{"formula": "amorphous In-Ga-Zn oxide (In:Ga:Zn = 2:3:1)", "case": "Zn atom (bonded to 3 O; to 4 O without the defect; 3.19 Å from the defect) at interstitial H (charge -1; as a hydroxyl; nearest metals Ga at 2.3 Å, In at 2.8 Å, In at 2.8 Å, In at 2.9 Å and Ga at 2.9 Å)", "xc": "HSE06 on r²SCAN geometries", "remark": "such values missed their lab check; a learned potential made the glass; metals trap two of the electrons, and in HSE06 such forms are almost never as stable as charge +1; includes a lasting rearrangement of the glass", "C_Q(⁶⁷Zn) [MHz]": 8.2}
{"formula": "amorphous In-Zn oxide (In:Zn = 1:5)", "case": "Zn atom (bonded to 4 O at 1.91 to 2.05 Å) (the higher in coupling of 2 such), defect-free, quenched sample 4", "xc": "DFT-r2SCAN", "remark": "such values missed their lab check; a learned potential made the glass", "C_Q(⁶⁷Zn) [MHz]": 23.1, "EFG asymmetry parameter η": 0.75}
{"formula": "a-In–Ga–Zn–O with cation ratio In:Ga:Zn = 5:1:6", "case": "Zn atom (bonded to 4 O at 1.93 to 2.02 Å), defect-free, quenched sample 7", "xc": "DFT-r2SCAN", "remark": "such values missed their lab check; a learned potential made the glass", "C_Q(⁶⁷Zn) [MHz]": 25.4, "EFG asymmetry parameter η": 0.56}
{"formula": "amorphous In-Zn oxide (In:Zn = 2:1)", "case": "Zn atom (bonded to 5 O; 2.53 Å from the defect) at interstitial H (charge -1; as a hydroxyl; nearest metals In at 2.2 Å, In at 2.5 Å, Zn at 2.5 Å, In at 2.9 Å and Zn at 3.2 Å)", "xc": "LAK on r²SCAN geometries", "remark": "such values missed their lab check; a learned potential made the glass; it may ionize in a larger cell; metals trap two of the electrons, and in HSE06 such forms are almost never as stable as charge +1", "C_Q(⁶⁷Zn) [MHz]": -17.3}
{"formula": "amorphous oxide of Ga and Zn in the atomic ratio 1:5", "case": "Zn atom (bonded to 4 O; 2.36 Å from the defect) at an O vacancy (charge 0; the missing O was bonded to 1 Ga and 3 Zn; nearest metals Zn at 1.6 Å, Ga at 1.6 Å, Zn at 2.4 Å, Zn at 2.4 Å and Ga at 3.2 Å)", "xc": "DFT-r2SCAN", "remark": "such values missed their lab check; a learned potential made the glass", "C_Q(⁶⁷Zn) [MHz]": 32.1, "EFG asymmetry parameter η": 0.40}
{"formula": "amorphous oxide of In and Zn in the atomic ratio 1:2", "case": "Zn atom (neighbours O at 1.95, 1.95 and 2.01 Å; H at 1.60 Å; nearest metal Zn at 2.67 Å; 1.6 Å from the defect) at an O vacancy holding one H (charge -1; as H on metal; the missing O was bonded to 4 Zn; nearest metals Zn at 1.7 Å, Zn at 1.7 Å, Zn at 1.9 Å, Zn at 2.3 Å and Zn at 3.2 Å)", "xc": "DFT-r2SCAN", "remark": "such values missed their lab check; a learned potential made the glass; it may ionize in a larger cell; metals trap two of the electrons, and in HSE06 such forms are almost never as stable as charge +1; the sign means little, as η is near 1", "C_Q(⁶⁷Zn) [MHz]": 18.1, "EFG asymmetry parameter η": 0.89}
{"formula": "a-InGaZnO4", "case": "Zn atom (bonded to 6 O; 3.83 Å from the defect) at an O vacancy with one H 2.4 Å away (charge -1; as H on metal; the missing O was bonded to 3 In and 1 Ga; the metals nearest to the vacant site are Ga at 1.4 Å, In at 1.9 Å, In at 2.1 Å, In at 2.5 Å and Ga at 3.4 Å)", "xc": "LAK on r²SCAN geometries", "remark": "such values missed their lab check; a learned potential made the glass; it may ionize in a larger cell; metals trap two of the electrons, and in HSE06 such forms are almost never as stable as charge +1", "C_Q(⁶⁷Zn) [MHz]": 16.8}
{"formula": "amorphous oxide of In and Zn in the atomic ratio 1:3", "case": "Zn atom (bonded to 3 O; to 4 O without the defect; 1.89 Å from the defect) at an O vacancy with one H 3.4 Å away (charge -1; as H on metal; the missing O was bonded to 4 Zn; the metals nearest to the vacant site are In at 1.8 Å, Zn at 1.9 Å, Zn at 1.9 Å, Zn at 2.7 Å and Zn at 3.1 Å)", "xc": "HSE06 on r²SCAN geometries", "remark": "such values missed their lab check; a learned potential made the glass; it may ionize in a larger cell; metals trap two of the electrons, and in HSE06 such forms are almost never as stable as charge +1", "C_Q(⁶⁷Zn) [MHz]": 27.7}
{"formula": "amorphous In-Ga-Zn oxide (In:Ga:Zn = 1:2:1)", "case": "Zn atom (bonded to 4 O; 2.55 Å from the defect) at interstitial H (charge +1; as a hydroxyl; nearest metals Ga at 2.4 Å, Zn at 2.6 Å, Ga at 2.7 Å, Ga at 3.3 Å and In at 3.4 Å)", "xc": "DFT-r2SCAN", "remark": "such values missed their lab check; a learned potential made the glass", "C_Q(⁶⁷Zn) [MHz]": -10.2, "EFG asymmetry parameter η": 0.40}
{"formula": "amorphous oxide of Ga and Zn in the atomic ratio 2:1", "case": "Zn atom (bonded to 4 O; 3.29 Å from the defect) at interstitial H (charge -1; as H on metal; nearest metals Ga at 1.5 Å, Ga at 3.3 Å, Zn at 3.3 Å, Ga at 3.3 Å and Ga at 3.4 Å)", "xc": "DFT-r2SCAN", "remark": "such values missed their lab check; a learned potential made the glass; usually not the lowest form at this charge; includes a lasting rearrangement of the glass", "C_Q(⁶⁷Zn) [MHz]": 28.1, "EFG asymmetry parameter η": 0.63}
{"formula": "a-In–Ga–Zn–O with cation ratio In:Ga:Zn = 4:1:1", "case": "Zn atom (bonded to 4 O; 3.58 Å from the defect) at an O vacancy holding one H (charge +1; as H on metal; the missing O was bonded to 2 In, 1 Ga and 1 Zn; nearest metals Ga at 1.6 Å, Zn at 2.1 Å, In at 2.4 Å, In at 2.5 Å and Ga at 3.2 Å)", "xc": "LAK on r²SCAN geometries", "remark": "such values missed their lab check; a learned potential made the glass", "C_Q(⁶⁷Zn) [MHz]": -14.6}
{"formula": "a-In–Ga–Zn–O with cation ratio In:Ga:Zn = 1:3:6", "case": "Zn atom (bonded to 4 O; 3.08 Å from the defect) at an O vacancy (charge 0; the missing O was bonded to 2 Ga and 1 Zn; nearest metals Ga at 1.0 Å, Ga at 2.0 Å, Zn at 2.4 Å, Zn at 3.1 Å and Zn at 3.6 Å)", "xc": "LAK on r²SCAN geometries", "remark": "such values missed their lab check; a learned potential made the glass", "C_Q(⁶⁷Zn) [MHz]": -20.6}
{"formula": "amorphous Ga-Zn oxide (Ga:Zn = 1:1)", "case": "Zn atom (bonded to 4 O; 3.96 Å from the defect) (the lower in coupling of 2 such) at an O vacancy holding one H (charge +1; as H on metal; the missing O was bonded to 3 Ga; nearest metals Ga at 1.9 Å, Ga at 2.4 Å, Ga at 2.8 Å, Zn at 2.9 Å and Zn at 3.4 Å)", "xc": "DFT-r2SCAN", "remark": "such values missed their lab check; a learned potential made the glass", "C_Q(⁶⁷Zn) [MHz]": -17.0, "EFG asymmetry parameter η": 0.88}
{"formula": "amorphous oxide of In and Zn in the atomic ratio 1:1", "case": "Zn atom (bonded to 4 O; 3.95 Å from the defect) at an O vacancy with one H 4.2 Å away (charge +1; as H on metal; the missing O was bonded to 3 In and 1 Zn; the metals nearest to the vacant site are In at 2.0 Å, In at 2.3 Å, In at 2.5 Å, Zn at 2.6 Å and Zn at 2.6 Å)", "xc": "HSE06 on r²SCAN geometries", "remark": "such values missed their lab check; a learned potential made the glass", "C_Q(⁶⁷Zn) [MHz]": 33.4}
{"formula": "a-In–Ga–Zn–O with cation ratio In:Ga:Zn = 3:1:1", "case": "Zn atom (bonded to 4 O; 3.79 Å from the defect) at interstitial H (charge -1; as a hydroxyl; nearest metals Ga at 2.5 Å, In at 2.6 Å, In at 2.7 Å, Zn at 2.8 Å and In at 2.8 Å)", "xc": "LAK on r²SCAN geometries", "remark": "such values missed their lab check; a learned potential made the glass; it may ionize in a larger cell; metals trap two of the electrons, and in HSE06 such forms are almost never as stable as charge +1", "C_Q(⁶⁷Zn) [MHz]": 31.5}
{"formula": "a-In–Ga–Zn–O with cation ratio In:Ga:Zn = 3:2:1", "case": "Zn atom (bonded to 4 O; 2.04 Å from the defect) at an O vacancy with one H 3.5 Å away (charge -1; as H on metal; the missing O was bonded to 1 Ga and 3 Zn; the metals nearest to the vacant site are Zn at 1.5 Å, Ga at 1.7 Å, Zn at 2.0 Å, In at 3.3 Å and Ga at 3.5 Å)", "xc": "DFT-r2SCAN", "remark": "such values missed their lab check; a learned potential made the glass; metals trap two of the electrons, and in HSE06 such forms are almost never as stable as charge +1", "C_Q(⁶⁷Zn) [MHz]": -16.4, "EFG asymmetry parameter η": 0.45}